DFT results

formula & symmetry & functional & remark & formation energy referenced to the P-62m phases of Y3Ag3Si2Ge and Y3Pd3Si2Ge [meV/atom] \\
\hline
Y3Ag2PdSi2Ge & Amm2 & MS-B86bl & doubtful: it includes the strain energy of another functional's geometry & 2.527 \\